Task: estimate the HSE12s result for CuKTe(11-20) surface (P6_3/mmc) (8.8 Å thick film).
Answer: ionization energy 4.76 eV

Task: estimate the hybrid DFT (HSE06) result for Ge5Si(001) surface (P2_1/m) (9.7-Å-thick slab passivated with hydrogen).
Answer: ionization energy 4.76 eV

Task: estimate the HISS+SOC result for IrRaNaH6(110) surface (F-43m) (11.2 Å thick film).
Answer: ionization energy 5.39 eV

Task: estimate the DFT (r2SCAN) result for the (010) surface of BaMgF4 (Cmc21) (14.6 Å film).
Answer: ionization energy 8.52 eV

Q: What does DFT (PBEsol) give for YHOSe(010) surface (P2_1/m) (17.8 Å thick film)?
A: The ionization energy is 4.79 eV.

Task: estimate the HSEsol result for BiInSe2(11-20) surface (R3m) (4.2 Å thick film).
Answer: ionization energy 5.24 eV

Task: estimate the r2SCAN+rVV10 result for a sheet of HfZr2S3Se3 (R3) (3 layers) (remark: doubtful).
Answer: ionization energy 6.21 eV

Q: What does HSEsol give for a (11-20) film of KCs2I3 (thickness ≈ 10 Å, indexed as {110} in the underlying cubic cell)?
A: The ionization energy is 5.93 eV.

Q: What does DFT (r2SCAN) give for CaCsSbBr6(11-20) surface (P312) (7.3 Å thick film)?
A: The ionization energy is 6.93 eV.

Q: What does r2SCAN+rVV10 give for the (001) surface of PbTe2 (Pa-3) (15.3 Å film)?
A: The ionization energy is 4.45 eV.

Q: What does hybrid DFT (HSE06) give for RhBaTeO6(11-20) surface (P312) (5.2 Å thick film)?
A: The ionization energy is 6.66 eV.

Task: estimate the DFT (PBEsol) result for Al2ScYN4(11-20) surface (R3m) (7.8 Å thick film).
Answer: ionization energy 3.59 eV

Q: What does DFT (LDA) give for Al4NP3(11-20) surface (R3m) (3.7 Å thick film)?
A: The ionization energy is 6.09 eV.

Task: estimate the DFT (LDA) result for a (100) film of Na3H2I (about 9 Å thick (on the ordered crystal's own axes), with Rb for the outermost Na).
Answer: ionization energy 3.97 eV

Task: estimate the DFT (PBEsol) result for GaAuS2(010) surface (Cc) (8.4 Å thick film).
Answer: ionization energy 5.57 eV

Task: estimate the rVV10 result for a sheet of YHBrI (P-3m1) (3-layer stack) (remark: doubtful).
Answer: ionization energy 6.09 eV

Task: estimate the hybrid DFT (HSE06) result for MgCaGe(001) surface (Pnma) (12.4 Å thick film).
Answer: ionization energy 2.69 eV

Q: What does DFT (LDA) give for HfO2(110) surface (C2/m) (8.9 Å thick film)?
A: The ionization energy is 7.51 eV.

Q: What does DFT (LDA) give for the (010) surface of BeGeN2 (Pna21) (14.8 Å film)?
A: The ionization energy is 6.24 eV.

Q: What does sX-LDA give for AlRbSbH(11-20) surface (R3m) (4.4 Å thick film)?
A: The ionization energy is 4.01 eV.

Task: estimate the DFT (r2SCAN) result for a (010) film of VCa2O4 (about 14 Å thick, orientation given in the ordered crystal's axes, with lead in place of the outermost calcium).
Answer: ionization energy 3.87 eV

Q: What does r2SCAN+D3(BJ) give for a sheet of MoWS3Se (P2/m) (2-layer stack)?
A: The ionization energy is 5.76 eV.

Task: estimate the DFT (r2SCAN) result for a (001) film of GaHg2CsSe4 (about 9 Å thick, orientation given in the ordered crystal's axes, with copper in place of the outermost mercury).
Answer: ionization energy 5.72 eV

Q: What does TASK give for AlRuNbMg(110) surface (F-43m) (4.4 Å thick film)?
A: The ionization energy is 3.88 eV.